First-principles data

Mn2YGeSi (space group I4mm) by rMS-RPBEl (remark: doubtful: it includes the strain energy of another functional's geometry) → formation energy from the elements -0.57 eV per atom